Simulation summary

ZrSnS3(100) surface [Pnma, orthorhombic] by r2SCAN+rVV10 => surface energy γ 0.33 J/m^2
Ti3Nb2B6 [Cmmm, orthorhombic] by r2SCAN => heat of formation -0.95 eV atom⁻¹